Computed values

hybrid DFT (HSE06) run on Cu3TaSe3S (space group R3m) finished: magnetic moment = 0.00 μB per atom
DFT (r2SCAN) run on NaLiS (space group P2_13) finished: magnetic moment = 0.00 μB per atom